With vdW-DF-C09, we obtain for a La substitutional on Ba in Ba2Pt3ZnSi4 (space group #21) (substituted fraction x = 1/6) a density of states within about 0.4 eV of the Fermi level of 0.452 states/eV per atom.